{"formula": "step Al(CH3)2* → Al(CH3)* + CH3* on the θ phase of CuAl2, (101) facet, Al/Cu-terminated", "xc": "optB88-vdW//rev-vdW-DF2", "remark": "the same calculation in rev-vdW-DF2 missed its lab check", "intrinsic activation energy of the surface step, from the adsorbed reactant [eV]": 0.57}
{"formula": "the reaction RuCl2(CO)3* → RuCl(CO)3* + Cl* on Ru(0001) precovered with 9.8 H per nm²", "case": "1.02 nm² cell", "xc": "r²SCAN+rVV10//rev-vdW-DF2", "remark": "the same calculation in rev-vdW-DF2 missed its lab check on clean surfaces' barriers", "intrinsic activation energy of the surface step, from the adsorbed reactant [eV]": 0.07, "transition-state energy referenced to the vapor-phase reactant [eV]": -4.04, "TS energy shift, covered minus clean surface, gas-referenced [eV]": 1.31}
{"formula": "the reaction RuH(PF3)2* → RuH(PF3)* + PF3* on Al/Ru-terminated RuAl(110)", "xc": "rev-vdW-DF2", "remark": "this method missed its lab check", "intrinsic activation energy of the surface step, from the adsorbed reactant [eV]": 0.31}
{"formula": "the reaction Rh(EtCp)(CO)2* → Rh(EtCp)(CO)* + CO* on Rh(111) precovered with 5.7 NH per nm²", "case": "1.57 nm² cell", "xc": "rev-vdW-DF2", "remark": "this method missed its lab check on clean surfaces' barriers", "intrinsic activation energy of the surface step, from the adsorbed reactant [eV]": 0.19, "transition-state energy referenced to the vapor-phase reactant [eV]": -2.27, "TS energy shift, covered minus clean surface, gas-referenced [eV]": 1.06}
{"formula": "formation of SiH3SiH2SiH2* and H* from Si3H8* on the Ni/Si-terminated NiSi(111) slab with Cl preadsorbed at an areal density of 6.9 nm⁻²", "case": "lateral cell area: 1.16 nm²", "xc": "optB88-vdW//rev-vdW-DF2", "remark": "the same calculation in rev-vdW-DF2 missed its lab check on clean surfaces' barriers; an adsorbed state may be short-lived", "intrinsic activation energy of the surface step, from the adsorbed reactant [eV]": 0.43}
{"formula": "dissociation of adsorbed CH3NC(CH3)NCH into adsorbed CH3NC(CH3)N and CH on the Al-terminated NiAl(100) surface", "xc": "optB88-vdW//rev-vdW-DF2", "remark": "the same calculation in rev-vdW-DF2 missed its lab check", "intrinsic activation energy of the surface step, from the adsorbed reactant [eV]": 0.58}
{"formula": "dissociation of Al(Me-amd)(C2H5)2* into Al(C2H5)2* and Me-amd* on Ni2Al3(10-11) with Al termination", "case": "Me-amd: N,N'-dimethylacetamidinate", "xc": "r²SCAN+rVV10//rev-vdW-DF2", "remark": "the same calculation in rev-vdW-DF2 missed its lab check", "intrinsic activation energy of the surface step, from the adsorbed reactant [eV]": 1.00, "transition-state energy referenced to the vapor-phase reactant [eV]": -1.45}
{"formula": "MoOCl3* dissociation to MoOCl2* + Cl* on Cl/Mo(110) with an initial coverage of 8.0 Cl atoms/nm²", "case": "lateral cell area: 1.12 nm²", "xc": "RPBE//rev-vdW-DF2", "remark": "the layer rearranges into a higher form than its reference, and a lower one may exist; the barrier may be too high, as the path starts above the reactants' lowest state; the reactant is unbound in this method, so this means little", "intrinsic activation energy of the surface step, from the adsorbed reactant [eV]": 0.59}